According to PW6B95-D3(BJ)//ωB97X-D3(BJ), SiHCl<sub>3</sub> + Si<sub>2</sub>H<sub>6</sub> → SiH<sub>2</sub>Cl<sub>2</sub> + SiH<sub>3</sub>SiH<sub>2</sub>Cl (gas-phase ligand exchange) (remark: not checked against measurements) has a molar reaction enthalpy Δ<sub>r</sub>H at T = 298 K of 8.2 kJ mol⁻¹.

At the rev-vdW-DF2//PBE0-D3(BJ) level, the gas-phase reaction AlH2F → AlH2 + F (remark: not checked against measurements) shows an enthalpy change for the reaction at 298 K of 667.2 kJ mol⁻¹.

According to ωB97M-V//PBE0-D3(BJ), the gas-phase reaction Ni(CH2CHCH2)2 → NiH(CH2CHCH2) + CH2CCH2 (remark: not checked against measurements) has an enthalpy change for the reaction at 298 K of 291.3 kJ mol⁻¹.

At the r2SCAN-D4//ωB97X-D3(BJ) level, the gas-phase reaction SiCl(CH3)3 + SiH(OSiH3)3 → SiH(CH3)3 + SiCl(OSiH3)3 (second reactant: a molecular model of a hydride; surface modeled: silica) (remark: not checked against measurements) shows a molar reaction enthalpy Δ<sub>r</sub>H at T = 298 K of 7.9 kJ mol⁻¹.

At the ωB97M-V//ωB97X-D3(BJ) level, the addition reaction WOF<sub>4</sub> + SiH<sub>2</sub>Cl<sub>2</sub> → W(SiH<sub>2</sub>ClO)ClF<sub>4</sub> in the gas phase (remark: not checked against measurements) shows a molar reaction enthalpy Δ<sub>r</sub>H at T = 298 K of -28.8 kJ mol⁻¹, a molar Gibbs energy change on reaction at 100 °C and a pressure of 1 bar of 29.7 kJ mol⁻¹, a molar Gibbs energy change on reaction at 200 °C and a pressure of 1 bar of 46.4 kJ mol⁻¹, a molar Gibbs energy change on reaction at 300 °C and a pressure of 1 bar of 63.0 kJ mol⁻¹ and a molar Gibbs energy change on reaction at 400 °C and a pressure of 1 bar of 79.6 kJ mol⁻¹.

At the r2SCAN-D4//ωB97X-D3(BJ) level, In(CH<sub>3</sub>)<sub>3</sub> + SiH(CH<sub>3</sub>)<sub>3</sub> → InH(CH<sub>3</sub>)<sub>2</sub> + Si(CH<sub>3</sub>)<sub>4</sub> (gas-phase ligand exchange) (remark: not checked against measurements) shows a molar reaction enthalpy Δ<sub>r</sub>H at T = 298 K of -28.3 kJ mol⁻¹.

At the r2SCAN-D4//ωB97X-D3(BJ) level, the gas-phase silylation Ni(CH2CHCH2)Cp + SiH2Cl2 → Ni(SiHCl2)Cp + CH3CHCH2 (remark: not checked against measurements; a ground state's spin is unsure) shows a molar reaction enthalpy Δ<sub>r</sub>H at T = 298 K of 52.7 kJ mol⁻¹.

At the ωB97M-V//PBE0-D3(BJ) level, the gas-phase reaction Al(C2H5)2Br → Al(C2H5)(CH2)Br + CH3 (remark: not checked against measurements) shows an enthalpy change for the reaction at 298 K of 347.6 kJ mol⁻¹.

According to ωB97M-V//ωB97X-D3(BJ), the gas-phase protolysis Ru(C2H5)Cp(CO)2 + N2H4 → Ru(NH2NH)Cp(CO)2 + C2H6 (remark: this method missed its lab check on transition metals' reaction enthalpies) has a molar reaction enthalpy Δ<sub>r</sub>H at T = 298 K of 12.2 kJ mol⁻¹, a molar Gibbs energy change on reaction at 100 °C and a pressure of 1 bar of 15.5 kJ mol⁻¹, a molar Gibbs energy change on reaction at 200 °C and a pressure of 1 bar of 16.5 kJ mol⁻¹, a molar Gibbs energy change on reaction at 300 °C and a pressure of 1 bar of 17.5 kJ mol⁻¹ and a molar Gibbs energy change on reaction at 400 °C and a pressure of 1 bar of 18.5 kJ mol⁻¹.

At the ωB97M-V//PBE0-D3(BJ) level, the gas-phase reaction Al(CH3CH(CH3)O)(CH3)2 → Al(CH3CHO)(CH3)2 + CH3 (remark: not checked against measurements) shows an enthalpy change for the reaction at 298 K of 356.4 kJ mol⁻¹.

At the optB88-vdW//PBE0-D3(BJ) level, the gas-phase reaction Ru(dmbd)(CO)3 → Ru(dmbd)(CO)2 + CO (dmbd: 2,3-dimethylbutadiene) (remark: the same calculation in ωB97M-V missed its lab check) shows an enthalpy change for the reaction at 298 K of 175.4 kJ mol⁻¹.

According to r2SCAN-D4//PBE0-D3(BJ), the gas-phase reaction GaMe2(NEtMe) → GaMe2(NHMe) + C2H4 (remark: not checked against measurements) has a ΔH(298 K) of reaction of 83.0 kJ mol⁻¹.